Calculated properties

[DFT-HSE06] rubidium nickel arsenide (Rb2NiAs2) in C2/c, substitutional gold on the nickel site (Au_Ni), 1 out of 6: calculated widest DOS gap near the Fermi level EF = 1.281 eV, calculated energy gap between occupied and unoccupied states = 0.000 eV
[DFT-HSE06] LaFe3Ge2 in P63/mmc, neutral N interstitial, 36-atom cell, from the pure elements (remark: doubtful: it includes the strain energy of another functional's geometry): energy of formation = 0.27 eV
[DFT-r2SCAN] Sc5Ag4Zn in P4/mmm, (110) surface, 9.5 Å film: γ_surf = 1.29 J m⁻²
[DFT-HSE06] Zn6Se5Te in P31m: calculated widest DOS gap near the Fermi level EF = 2.290 eV, calculated energy gap between occupied and unoccupied states = 2.290 eV